DFT results

According to GFN1-xTB (tight binding), W2Mo2S7Se (P3m1) (remark: doubtful: it relaxed to a cell whose proportions differ from the given one's by over 8%) has a min. optical phonon freq. at Γ (imag. as negative) of 13.95 cm⁻¹.
At the LDA level, C2Ge3Pb (P3m1) (5 GPa) shows a min. optical phonon freq. at Γ (imag. as negative) of 61.27 cm⁻¹.
According to PET-OMat-S (machine-learned potential), BaGe2Si2 (P-3m1) has a min. optical phonon freq. at Γ (imag. as negative) of 74.32 cm⁻¹.
According to r2SCAN, N3WY (R3c) (5 GPa) has a min. optical phonon freq. at Γ (imag. as negative) of 120.8 cm⁻¹, an average ε_∞ of 11.27 and a long-wavelength index of refraction (isotropic average) of 3.357.
At the PET-MAD-S 1.6 (machine-learned potential) level, BaCF (C2/m) shows a min. optical phonon freq. at Γ (imag. as negative) of 61.01 cm⁻¹.
At the HSE06 level, BaGa3In (I-4m2) (biaxially strained by +2% in the (001) plane) shows a min. optical phonon freq. at Γ (imag. as negative) of 42.41 cm⁻¹.
At the HSE06 level, CoMo (P4/mmm) (ε_biax = +2% in the (001) plane, all other strains zero) shows a min. optical phonon freq. at Γ (imag. as negative) of 159.4 cm⁻¹.
According to HSE06, NW2 (P6_3/mmc) has a min. optical phonon freq. at Γ (imag. as negative) of 50.04 cm⁻¹.
According to PET-OMAD-S (machine-learned potential), AgCu5 (P4/mmm) (+1.5% uniaxial strain parallel to [110]) has a min. optical phonon freq. at Γ (imag. as negative) of 79.61 cm⁻¹.
According to PET-MAD-S 1.6+D3(BJ) (machine-learned potential), TaNO (I41md) (-3% biaxial strain in the (001) plane) has a min. optical phonon freq. at Γ (imag. as negative) of 76.86 cm⁻¹.
According to PET-MAD-S 1.6+D3(BJ) (machine-learned potential), RbRhTe2 (R3m) has a min. optical phonon freq. at Γ (imag. as negative) of 72.96 cm⁻¹.
According to r2SCAN, Br4Cl2CsLiSn (C2) (biaxially strained by -2% in the (001) plane) has a min. optical phonon freq. at Γ (imag. as negative) of 28.39 cm⁻¹.
According to PBEsol, CaLa2Se3 (P-3m1) has a min. optical phonon freq. at Γ (imag. as negative) of 87.03 cm⁻¹, a ρ_ph(300 K) in the ab plane of 25.30 μΩ-cm, a c-axis ρ_e-ph at 300 K of 77.80 μΩ-cm, a total EPC strength λ of 0.287 and an electron mean free path at 300 K of 7.447 nm.
According to r2SCAN, Al4InP3Sb2 (R3m) has a min. optical phonon freq. at Γ (imag. as negative) of 40.93 cm⁻¹, an average κ_L at 300 K of 20.41 W/(m K), a κ_ph(300 K) perpendicular to the c axis of 25.36 W/(m K) and a κ_l,avg (300 K, no isotope scattering) of 20.58 W/(m K).
According to HSE03, Fe2S4Sr (I4/m) (same cell size and shape as BaFe2S4) has a min. optical phonon freq. at Γ (imag. as negative) of -60.86 cm⁻¹.
At the PET-MAD-S 1.6 (machine-learned potential) level, Pb4Si3Sn5 (P3m1) (same cell size and shape as Sn5Ge4Si3) shows a min. optical phonon freq. at Γ (imag. as negative) of -31.30 cm⁻¹.
According to PBEsol, Ba2Br2O2Zn (C2/m) has a min. optical phonon freq. at Γ (imag. as negative) of 59.67 cm⁻¹, an average ε_∞ of 3.919 and a long-wavelength index of refraction (isotropic average) of 1.980.
When unstrained SrO (Fm-3m) is measured, the refractive index is 1.87 (average index). When unstrained SrO (rock-salt, Fm-3m) is measured, the electronic permittivity is 3.45. According to LDA, rock-salt SrO (Fm-3m) (-0.8% biaxial strain in the (001) plane) has a min. optical phonon freq. at Γ (imag. as negative) of 202.5 cm⁻¹, an average ε_∞ of 3.880, a long-wavelength index of refraction (isotropic average) of 1.970 and an optical birefringence (extraordinary minus ordinary) of -0.003.
According to vdW-DF-cx, Ga3LaSc2 (P4/mmm) has a min. optical phonon freq. at Γ (imag. as negative) of 77.56 cm⁻¹.
At the MACE-MPA-0 (machine-learned potential) level, AsMn5 (Cmmm) (same cell size and shape as Co5As) shows a min. optical phonon freq. at Γ (imag. as negative) of 100.7 cm⁻¹.
According to HSE06, AgCd2Pt (P4/mmm) has a min. optical phonon freq. at Γ (imag. as negative) of 66.00 cm⁻¹.
At the PET-OMAD-S (machine-learned potential) level, Ag4CaPd (F-43m) shows a min. optical phonon freq. at Γ (imag. as negative) of 28.44 cm⁻¹.
At the PET-OMat-S (machine-learned potential) level, Hf2InMo (P4/mmm) (4 GPa) shows a min. optical phonon freq. at Γ (imag. as negative) of 89.23 cm⁻¹.
At the PBEsol level, Al2NP (P3m1) (biaxially strained by +1% in the (0001) plane) shows a min. optical phonon freq. at Γ (imag. as negative) of 76.77 cm⁻¹.
According to rVV10, Bi2Ca3Se6 (R-3m) has a min. optical phonon freq. at Γ (imag. as negative) of 24.72 cm⁻¹.
According to SevenNet-0+D3(BJ) (machine-learned potential), beta-GaS (+2% uniaxial strain parallel to [11-20]) has a min. optical phonon freq. at Γ (imag. as negative) of 25.89 cm⁻¹.
At the r2SCAN level, MgO4Y2 (Cmcm) shows a min. optical phonon freq. at Γ (imag. as negative) of -116.9 cm⁻¹, an average ε_∞ of 3.842 and a long-wavelength index of refraction (isotropic average) of 1.960.
At the SevenNet-0 (machine-learned potential) level, BiO6PbPt (P312) (ε_biax = +2.4% in the (0001) plane, all other strains zero) shows a min. optical phonon freq. at Γ (imag. as negative) of 49.09 cm⁻¹.
At the PET-OMat-S (machine-learned potential) level, BaCaN4 (C2) (-3% biaxial strain in the (001) plane, other dimensions held) shows a min. optical phonon freq. at Γ (imag. as negative) of 122.7 cm⁻¹.
At the PBEsol level, AgB2CuS4 (I-4) shows a min. optical phonon freq. at Γ (imag. as negative) of 65.90 cm⁻¹.
According to HSE06, La2PtZn (Amm2) has a min. optical phonon freq. at Γ (imag. as negative) of 60.61 cm⁻¹.
According to PBEsol, AgGaHg2S2Se2 (Cm) has a min. optical phonon freq. at Γ (imag. as negative) of 20.67 cm⁻¹.